DFT results

PBEsol on r2SCAN+rVV10 geometries predicts that a free-standing (111) film of 5 cation layers cut from polar orthorhombic (Pca21) Hf0.5Zr0.5O2 (polar axis c, Hf and Zr in alternate planes, at +1.5% biaxial strain, with 1 × (OH⁻ added on the positive face and H⁺ added on the negative face) per 47 Å² cell) (remark: not checked against measurements) has a surface formation energy (mean of both faces, relative to the equally strained crystal and free H2O at 0 K) of 1.1 J m-2, an energy relative to the bulk monoclinic (P21/c) phase without strain and free H2O at 0 K of 380.8 meV per cation, a parent-crystal energy at the film's strain, referenced to the bulk monoclinic P21/c phase at zero strain of 73.9 meV per cation and a reaction energy ΔE per +/− charge pair deposited on the surfaces of the adsorbate-free slab, with H2O as reactant (negative if downhill) of -1.857 eV.